[r²SCAN] Cr2VS4 in C2/m, (20-1)-oriented surface, S termination above Cr: isotropic surface stress f (tensile positive) = 0.8 N/m
[r²SCAN] BaZnGe in P63/mmc, neutral V_Ge, Ge-rich regime: defect formation energy (no ionic relaxation) = 2.46 eV
[r²SCAN] Eu3Cu2Zn2P4 in P-3m1, (0001) surface, ending in Zn over P: WF = 3.9 eV
[r2SCAN with HSE06 band edges] YMgInS4 in Imma, Li on Mg's site, in the growth that favours it most: midgap formation energy = 1.11 eV
[r2SCAN+rVV10] potassium tetrathioarsenate in Pnma, (011)-oriented surface, S termination above KS: change in distance of the outermost S atoms from the slab midplane on relaxation = -0.05 Å
[r²SCAN] YAu2Si2 in I4/mmm, (103)-oriented surface, Au termination above Si: isotropic surface stress f (tensile positive) = 2.0 N/m
[r²SCAN] LaRh6Ge4 in P-6m2, (10-10)-oriented surface, La termination above 2 Rh: WF = 2.6 eV
[r2SCAN+rVV10] AgNbO(SeO3)2 in Cmcm, (100)-oriented surface, Se termination above O, from the bulk band edges: conduction band minimum below the vacuum level = 3.3 eV